Simulation summary

| Crystal | Space group | Case | Functional | Remark | Result | expt. |
|---|---|---|---|---|---|---|
| Zn3Al | #139 | - | HISS | - | density of states within about 0.4 eV of the Fermi level 0.277 states/eV per atom | - |
| NbIrNi4 | F-43m | neutral Ir-on-Nb antisite, 24-atom cell | GGA-PBEsol | - | density of states within about 0.4 eV of the Fermi level 1.218 states/eV per atom; spin polarisation near the Fermi level -13.02 %; net spin moment of the cell 5.853 μB; largest spin moment on one atom 0.386 μB | - |
| Pd2InF8 | #12 | - | mBEEF | - | density of states within about 0.4 eV of the Fermi level 0.225 states/eV per atom | - |
| Cu2GeS3 | #44 | - | r2SCAN+D3(BJ) | - | density of states within about 0.4 eV of the Fermi level 0.100 states/eV per atom | - |
| Cr | Im-3m | Cu substituting for Cr, 1 in 32 | r2SCAN+rVV10 | - | density of states within about 0.4 eV of the Fermi level 0.682 states/eV per atom | - |
| LaAu7Zn5 | #5 | - | HSE | - | density of states within about 0.4 eV of the Fermi level 0.317 states/eV per atom | - |
| CaAgAl6 | #123 | point defect Ga_Al (4-fold site), substituted fraction x = 1/24 | LDA | - | density of states within about 0.4 eV of the Fermi level 0.274 states/eV per atom | - |
| LaRhAl11 | #2 | - | LAK | - | density of states within about 0.4 eV of the Fermi level 0.365 states/eV per atom | - |
| Ba4ScNb3O12 | #229 | neutral point defect V_O (next to 1 Nb and 1 Sc), 40-atom host supercell | r²SCAN | - | density of states within about 0.4 eV of the Fermi level 0.298 states/eV per atom | - |
| Mn2IrRh2PtAl2 | P-4m2 | - | GGA-PBEsol | - | density of states within about 0.4 eV of the Fermi level 0.382 states/eV per atom; spin polarisation near the Fermi level 42.62 %; largest spin moment on one atom 3.607 μB | - |
| B6C | #166 | - | GGA-PBEsol | doubtful: the average over energy may be far from the value at the Fermi level itself, and can even change the other way | density of states within about 0.4 eV of the Fermi level 0.157 states/eV per atom | - |
| Ti3C2Si | P63/mmc | Pt substituting for Ti (3-fold site), 1 in 24 | HSE | - | density of states within about 0.4 eV of the Fermi level 0.263 states/eV per atom | - |
| La3Ga4Cl | #140 | - | r2SCAN+SOC | - | density of states within about 0.4 eV of the Fermi level 0.348 states/eV per atom | - |
| Nb2MoRu | Fm-3m | neutral Ru vacancy, 32-atom cell | r2SCAN+D3(BJ)+SOC | - | density of states within about 0.4 eV of the Fermi level 0.425 states/eV per atom | - |
| cubic perovskite SrFeO3 | Pm-3m | - | LDA+U | - | density of states within about 0.4 eV of the Fermi level 0.198 states/eV per atom; spin polarisation near the Fermi level 34.28 %; largest spin moment on one atom 3.644 μB | ordered moment 2.7 μB (cubic perovskite, for Fe, spiral order, near-stoichiometric oxygen) |
| Mg6YAg4 | #187 | point defect Li_Mg (4-fold site), substituted fraction x = 1/18 | LDA | - | density of states within about 0.4 eV of the Fermi level 0.432 states/eV per atom | - |
| HfCo6As4 | #187 | neutral point defect O_i, 33-atom host supercell | LDA | - | density of states within about 0.4 eV of the Fermi level 0.718 states/eV per atom | - |
| Ag2F5 | #2 | point defect Cd_Ag (site 3 of 4), substituted fraction x = 1/8 | GGA-PBEsol | - | density of states within about 0.4 eV of the Fermi level 0.264 states/eV per atom | - |
| Hf5NiSb3 | #193 | neutral point defect V_Ni, 36-atom host supercell | HSE | - | density of states within about 0.4 eV of the Fermi level 0.509 states/eV per atom | - |
| Hf5TiC2N4 | P-3m1 | neutral Ti-on-Hf antisite (site 2 of 3), 36-atom cell | GGA-PBEsol | - | density of states within about 0.4 eV of the Fermi level 0.278 states/eV per atom | - |
| TiO | #189 | point defect Fe_Ti (6-fold site), substituted fraction x = 1/18 | LDA | doubtful: the average over energy may be far from the value at the Fermi level itself, and can even change the other way | density of states within about 0.4 eV of the Fermi level 0.227 states/eV per atom | - |
| ordered Hf0.5Ti2.5N2 | #2 | point defect S_N (next to 1 Hf and 5 Ti), substituted fraction x = 1/12 | r²SCAN | - | density of states within about 0.4 eV of the Fermi level 0.572 states/eV per atom | - |
| Ni2AuSn4 | #12 | - | r²SCAN | - | density of states within about 0.4 eV of the Fermi level 0.355 states/eV per atom | - |
| Ti3InN | #12 | point defect Si_In, substituted fraction x = 1/6 | GGA-PBEsol | - | density of states within about 0.4 eV of the Fermi level 0.640 states/eV per atom | - |